First-principles data

Crystal  Space group  System  Method  Remark  Static permittivity
Sr2ZnO2I2  C2/m  -  DFT (PBEsol)  -  12.1
NaIn2I3  Immm  under biaxial strain of -4.5% in the (010) plane, other dimensions fixed  r2SCAN meta-GGA  -  17.9
Y2Sc2InN5  R3m  -  DFT (PBEsol)  doubtful  57.8
ordered Mg0.5Zn0.5S0.75Se0.25  P3m1  -1% uniaxial deformation along [11-20]  r2SCAN meta-GGA  -  7.7